Computed values

r2SCAN+rVV10 gives AlMe2Cl adsorbed on Si(100)-(2×1), with one NH2 and one H on each dimer, and every NH2 on the same side of the row (coverage 0.85 per nm², intact) an adsorption-induced deformation energy of the surface of 0.28 eV, an E_def(adsorbate) of 0.39 eV, an interaction energy of the deformed adsorbate and surface of -2.29 eV and an E_ads,nl (nonlocal dispersion part of the adsorption energy) of -0.29 eV.
r2SCAN+rVV10 predicts that SiH2/α-quartz SiO2(0001), geminal silanol density 9.7 nm⁻² (coverage 0.70 per nm², intact) has an adsorption-induced deformation energy of the surface of 0.59 eV, an E_def(adsorbate) of 0.03 eV, an interaction energy of the deformed adsorbate and surface of -1.82 eV, an E_ads,nl (nonlocal dispersion part of the adsorption energy) of -0.14 eV, an adsorption-induced change in zero-point energy of 0.14 eV and a highest normal-mode wavenumber of the adsorbate in the harmonic approximation of 2105 cm-1.
r2SCAN+rVV10 gives HBr adsorbed on the amorphous HfO2 surface carrying 6.7 OH per square nanometre (coverage 0.84 per nm², intact) (remark: one small patch, and a learned potential made the glass; at best metastable, as a reacted form is lower in r2SCAN+rVV10) an adsorption-induced deformation energy of the surface of 0.02 eV, an E_def(adsorbate) of 0.00 eV, an interaction energy of the deformed adsorbate and surface of -0.46 eV, an E_ads,nl (nonlocal dispersion part of the adsorption energy) of -0.21 eV, an adsorption-induced change in zero-point energy of 0.03 eV and a highest normal-mode wavenumber of the adsorbate in the harmonic approximation of 2597 cm-1.
r2SCAN+rVV10 predicts that NMe3 adsorbed on bare Rh(111) (coverage 1.01 per nm², intact) has an adsorption-induced deformation energy of the surface of 0.12 eV, an E_def(adsorbate) of 0.06 eV, an interaction energy of the deformed adsorbate and surface of -1.77 eV and an E_ads,nl (nonlocal dispersion part of the adsorption energy) of -0.51 eV.
r2SCAN+rVV10 predicts that NH2 on NH-terminated TiN(111), with 1 ML NH in the next-layer N sites (coverage 1.08 per nm², intact) (remark: an idealized termination; at best metastable, as a reacted form is lower in r2SCAN+rVV10; a bond of the surface opens) has an adsorption-induced deformation energy of the surface of 2.86 eV, an E_def(adsorbate) of 0.03 eV, an interaction energy of the deformed adsorbate and surface of -4.63 eV, an E_ads,nl (nonlocal dispersion part of the adsorption energy) of 0.00 eV, an adsorption-induced change in zero-point energy of 0.12 eV and a highest normal-mode wavenumber of the adsorbate in the harmonic approximation of 3617 cm-1.
r2SCAN+rVV10 gives atomic O adsorbed on Si0.5Ge0.5(100)-(2×1), with one H on each dimer atom (coverage 0.82 per nm²) (remark: one random arrangement of the alloy; a bond of the surface opens) an adsorption-induced deformation energy of the surface of 1.17 eV, an interaction energy of the deformed adsorbate and surface of -7.60 eV, an E_ads,nl (nonlocal dispersion part of the adsorption energy) of -0.06 eV, an adsorption-induced change in zero-point energy of 0.09 eV and a highest normal-mode wavenumber of the adsorbate in the harmonic approximation of 985 cm-1.
r2SCAN+rVV10 gives atomic F adsorbed on bare monoclinic WO3(001) (coverage 0.92 per nm²) (remark: a self-trapped state could be lower; the gap nearly closes, so it's sensitive to the cell and method) an adsorption-induced deformation energy of the surface of 0.98 eV, an interaction energy of the deformed adsorbate and surface of -2.67 eV, an E_ads,nl (nonlocal dispersion part of the adsorption energy) of -0.14 eV, an adsorption-induced change in zero-point energy of 0.06 eV and a highest normal-mode wavenumber of the adsorbate in the harmonic approximation of 578 cm-1.
r2SCAN+rVV10 gives SnCl4 adsorbed on the amorphous Al2O3 surface carrying 7.2 OH per square nanometre (coverage 0.90 per nm², intact) (remark: one small patch, and a learned potential made the glass; the surface is metastable, as it has a lower form) an adsorption-induced deformation energy of the surface of 0.70 eV, an E_def(adsorbate) of 1.04 eV, an interaction energy of the deformed adsorbate and surface of -3.35 eV, an E_ads,nl (nonlocal dispersion part of the adsorption energy) of -0.60 eV, an adsorption-induced change in zero-point energy of 0.03 eV and a highest normal-mode wavenumber of the adsorbate in the harmonic approximation of 359 cm-1.
r2SCAN+rVV10 predicts that W(NtBu)2(NMe2)2 adsorbed on hydroxylated hexagonal La2O3(0001), with 10.0 OH per nm² (coverage 0.83 per nm², intact) (remark: one of several forms of this termination; the surface is metastable, as it has a lower form; a bond of the surface opens) has an adsorption-induced deformation energy of the surface of 0.72 eV, an E_def(adsorbate) of 1.64 eV, an interaction energy of the deformed adsorbate and surface of -3.75 eV and an E_ads,nl (nonlocal dispersion part of the adsorption energy) of -0.98 eV.
r2SCAN+rVV10 gives Si(nPr)Cl3 adsorbed on bare Mo(110) (coverage 0.89 per nm², intact) (remark: at best metastable, as a reacted form is lower in r2SCAN+rVV10) an adsorption-induced deformation energy of the surface of 0.07 eV, an E_def(adsorbate) of 0.05 eV, an interaction energy of the deformed adsorbate and surface of -1.12 eV and an E_ads,nl (nonlocal dispersion part of the adsorption energy) of -0.63 eV.
r2SCAN+rVV10 predicts that pyridine adsorbed on β-Si3N4(0001) with 6.0 OH and 6.0 NH per nm² (coverage 0.67 per nm², intact) (remark: the surface is metastable, as it has a lower form) has an adsorption-induced deformation energy of the surface of 0.28 eV, an E_def(adsorbate) of 0.01 eV, an interaction energy of the deformed adsorbate and surface of -1.08 eV and an E_ads,nl (nonlocal dispersion part of the adsorption energy) of -0.25 eV.
r2SCAN+rVV10 predicts that NEt3 adsorbed on hydroxylated monoclinic ZrO2(-111), with 4.5 bridging OH per nm² (coverage 0.75 per nm², intact) has an adsorption-induced deformation energy of the surface of 0.19 eV, an E_def(adsorbate) of 0.19 eV, an interaction energy of the deformed adsorbate and surface of -1.35 eV and an E_ads,nl (nonlocal dispersion part of the adsorption energy) of -0.58 eV.
r2SCAN+rVV10 predicts that SbEt3 adsorbed on bare Cu(111) (coverage 0.67 per nm², intact) has an adsorption-induced deformation energy of the surface of 0.01 eV, an E_def(adsorbate) of 0.07 eV, an interaction energy of the deformed adsorbate and surface of -2.02 eV and an E_ads,nl (nonlocal dispersion part of the adsorption energy) of -0.70 eV.
r2SCAN+rVV10 gives the ZrCl4/Ge(100) adsorption system, bare p(2×2) substrate with buckled dimers (coverage 0.78 per nm², intact) an adsorption-induced deformation energy of the surface of 0.29 eV, an E_def(adsorbate) of 1.26 eV, an interaction energy of the deformed adsorbate and surface of -2.80 eV, an E_ads,nl (nonlocal dispersion part of the adsorption energy) of -0.46 eV, an adsorption-induced change in zero-point energy of 0.01 eV and a highest normal-mode wavenumber of the adsorbate in the harmonic approximation of 403 cm-1.
r2SCAN+rVV10 predicts that phenol adsorbed on a free monolayer of MoS2 (coverage 0.72 per nm², intact) has an adsorption-induced deformation energy of the surface of 0.00 eV, an E_def(adsorbate) of 0.00 eV, an interaction energy of the deformed adsorbate and surface of -0.58 eV and an E_ads,nl (nonlocal dispersion part of the adsorption energy) of -0.39 eV.
r2SCAN+rVV10 predicts that BF3 adsorbed on fluorinated rutile TiO2(110), with 5.2 terminal F and 5.2 bridging F per nm² (coverage 0.87 per nm², intact) (remark: the surface is metastable, as it has a lower form) has an adsorption-induced deformation energy of the surface of 0.02 eV, an E_def(adsorbate) of 0.02 eV, an interaction energy of the deformed adsorbate and surface of -0.38 eV, an E_ads,nl (nonlocal dispersion part of the adsorption energy) of -0.16 eV, an adsorption-induced change in zero-point energy of 0.02 eV and a highest normal-mode wavenumber of the adsorbate in the harmonic approximation of 1459 cm-1.
r2SCAN+rVV10 predicts that In(NMe2)3 adsorbed on amorphous InGaZnO4 with 6.9 OH per nm² (coverage 0.86 per nm², intact) (remark: one small patch, and a learned potential made the glass; the surface is metastable, as it has a lower form) has an adsorption-induced deformation energy of the surface of 2.10 eV, an E_def(adsorbate) of 1.12 eV, an interaction energy of the deformed adsorbate and surface of -6.63 eV and an E_ads,nl (nonlocal dispersion part of the adsorption energy) of -1.01 eV.
r2SCAN+rVV10 gives Ru(0001) with adsorbed BF3 and no other surface species or termination layer (coverage 0.99 per nm², intact) an adsorption-induced deformation energy of the surface of 0.06 eV, an E_def(adsorbate) of 1.12 eV, an interaction energy of the deformed adsorbate and surface of -1.54 eV, an E_ads,nl (nonlocal dispersion part of the adsorption energy) of -0.30 eV, an adsorption-induced change in zero-point energy of -0.02 eV and a highest normal-mode wavenumber of the adsorbate in the harmonic approximation of 1136 cm-1.
r2SCAN+rVV10 gives SiHMe3 adsorbed on 4H-SiC(0001), with one OH on each top Si atom (coverage 1.02 per nm², intact) (remark: an idealized termination) an adsorption-induced deformation energy of the surface of 0.00 eV, an E_def(adsorbate) of 0.01 eV, an interaction energy of the deformed adsorbate and surface of -0.35 eV and an E_ads,nl (nonlocal dispersion part of the adsorption energy) of -0.26 eV.
r2SCAN+rVV10 gives NEt3 adsorbed on Co(0001), with a full layer of H in fcc hollows (coverage 1.19 per nm², intact) an adsorption-induced deformation energy of the surface of 0.01 eV, an E_def(adsorbate) of 0.06 eV, an interaction energy of the deformed adsorbate and surface of -0.67 eV and an E_ads,nl (nonlocal dispersion part of the adsorption energy) of -0.50 eV.
r2SCAN+rVV10 predicts that the TMA precursor adsorbed on bare MgO(100) (coverage 0.71 per nm², intact) has an adsorption-induced deformation energy of the surface of 0.39 eV, an E_def(adsorbate) of 0.61 eV, an interaction energy of the deformed adsorbate and surface of -3.03 eV and an E_ads,nl (nonlocal dispersion part of the adsorption energy) of -0.37 eV.
r2SCAN+rVV10 predicts that hydroxylated rutile SnO2(110) with 4.7 terminal OH and 4.7 bridging OH per nm², with Si2H6 adsorbed (coverage 0.78 per nm², intact) (remark: at best metastable, as a reacted form is lower in r2SCAN+rVV10) has an adsorption-induced deformation energy of the surface of 0.00 eV, an E_def(adsorbate) of 0.00 eV, an interaction energy of the deformed adsorbate and surface of -0.39 eV and an E_ads,nl (nonlocal dispersion part of the adsorption energy) of -0.26 eV.